Computed values

[PET-OMat-S (machine-learned potential)] PtRh in No. 129, neutral rhodium-on-platinum antisite (RhPt), supercell of 32 atoms, under rhodium-rich conditions: E_form = 0.0 eV
[LDA] Sc5GeS4 in No. 87, (110) surface, d_slab = 11.7 Å: calculated band gap = 0.0 eV
[HSE06] Sr3CaO4 in Cmmm, P substituting for O (next to 2 Ca and 4 Sr), 1 in 16: cell length a = 7.295 Å, lattice parameter b = 10.26 Å, c-axis lattice parameter = 3.641 Å, average bond length at the dopant site (6 nearest neighbors) = 2.781 Å, ΔV/V (per-atom volumes) = 4.490 %
[r2SCAN] Zn4Sr2GeSi3 in No. 115, neutral interstitial hydrogen atom (H_i), supercell size: 30 atoms: electronic density of states near the Fermi level (within about 0.4 eV) = 0.175 states/eV per atom
[EAM (force field)] Ni2Fe3 in No. 53, (100) surface, d_slab = 8.0 Å: surface formation energy = 1.6 J/m2
[HSE03] MgLaIrSi2 in I-4m2, (100) surface, 6.2 Å film: calculated band gap = 0.0 eV
[r2SCAN] AlMn in No. 141, (101) surface, d_slab = 13.2 Å (remark: doubtful: it includes the strain energy of another functional's geometry): surface formation energy = 2.2 J/m2
[PBEsol] Sr2Fe2OS2F2 in I4/mmm, neutral S vacancy, 36-atom cell: average nearest-neighbor outward relaxation at the defect site = 0.059 Å, maximum displacement of a host atom from its unrelaxed position = 0.389 Å
[PBEsol] RuRh3 in I4/mmm, neutral Ru vacancy, 32-atom cell, Rh-rich: E_form = 2.0 eV
[HSE06] Al7Ni3CoRh3 in No. 1: electronic density of states near the Fermi level (within about 0.4 eV) = 0.350 states/eV per atom
[PET-OMat-S (machine-learned potential)] Y3Cu7Zn2 in C2/m, Zr substituting for Y (16-fold site), 1 in 9: substitution energy = 0.5 eV
[HSE06] RhV in No. 65, (100) surface, d_slab = 17.3 Å: work function φ = 4.6 eV
[r2SCAN] La2AlSi in P21/m, (110) surface, 10.0 Å film: mean nearest-neighbour distance = 2.783 Å, slab thickness d between the centres of the outermost atoms = 9.521 Å, smallest interatomic separation = 2.496 Å
[r2SCAN] D019 GaFe3, nickel substitutional on gallium (NiGa), substitution level 1/6: electronic density of states near the Fermi level (within about 0.4 eV) = 0.714 states/eV per atom, near-E_F spin polarization = -54.99 %, total spin moment m_s of the cell = 47.1 μB, maximum atom-resolved spin moment = 2.782 μB
[r2SCAN] In3Au2PtY3 in No. 157: electronic density of states near the Fermi level (within about 0.4 eV) = 0.479 states/eV per atom
[SOGGA] TiNi4P2 in P42/mnm, (001) surface, 8.8 Å film (remark: doubtful: it includes the strain energy of another functional's geometry): surface formation energy = 2.4 J/m2
[PBEsol] Ni3Pt in No. 166: enthalpy of formation = 0.0 eV atom⁻¹
[PBEsol] SnGe6STe6 in No. 8, neutral vacant germanium site (VGe) (site 5 of 6), 42 atoms per supercell, pure elements as reference (remark: doubtful): E_form = 0.6 eV
[HSE06] Nb3TiZr2N6 in No. 156, neutral vacant nitrogen site (VN) (site 1 of 6), 48 atoms per supercell, pure elements as reference (remark: doubtful: it includes the strain energy of another functional's geometry): E_form = 3.2 eV
[PBEsol] In2Ni2Mg3 in No. 166, (0001) surface, d_slab = 13.9 Å: electronic density of states near the Fermi level (within about 0.2 eV) = 0.395 states/eV per atom
[r2SCAN] Rh3ScSi7 in No. 167, lead substitutional on silicon (PbSi) (9-fold site), substitution level 1/28: electronic density of states near the Fermi level (within about 0.4 eV) = 0.190 states/eV per atom
[HSE06] BiSn2Zn in No. 160, (11-20) surface, d_slab = 6.5 Å: work function φ = 4.3 eV
[r2SCAN] Zn3HgBe2Te6 in No. 8, sulfur substitutional on tellurium (STe) (site 6 of 6), substitution level 1/18: substitution energy = -0.5 eV
[r2SCAN] SnGeSTe in Pm, sheet, 1 layer (remark: doubtful: it includes the strain energy of another functional's geometry): enthalpy of formation = -0.2 eV atom⁻¹
[mBEEF] Pt3Ge2Si2 in No. 2, antimony substitutional on germanium (SbGe), substitution level 1/10: electronic density of states near the Fermi level (within about 0.4 eV) = 0.287 states/eV per atom
[r2SCAN] Cr3Cu2AsS8 in No. 166, neutral vacant chromium site (VCr), supercell size: 28 atoms: electronic density of states near the Fermi level (within about 0.4 eV) = 0.416 states/eV per atom, near-E_F spin polarization = 27.82 %, total spin moment m_s of the cell = 10.45 μB, maximum atom-resolved spin moment = 2.767 μB
[HSE06+D3(BJ)] Sn3Zr2Se10 in No. 12, neutral interstitial hydrogen atom (H_i), 30 atoms per supercell, pure elements as reference (remark: doubtful: it includes the strain energy of another functional's geometry): E_form = 0.6 eV
[PBEsol] LaPdGa2Si in Imm2: bulk modulus K = 106 GPa
[rVV10] Mo4TiS8Se2 in No. 8: electronic density of states near the Fermi level (within about 0.4 eV) = 0.320 states/eV per atom
[r2SCAN+rVV10+SOC] AlTa2Zr3C2 in No. 156, neutral vacant tantalum site (VTa) (site 1 of 2), supercell size: 32 atoms: electronic density of states near the Fermi level (within about 0.4 eV) = 0.534 states/eV per atom
[HSE06] Tl2NaKO2 in No. 8: smallest interatomic separation = 2.336 Å
[r2SCAN+D3(BJ)-ATM] RuPSe in P21/c, (010) surface, 8.9 Å film: surface formation energy = 1.5 J/m2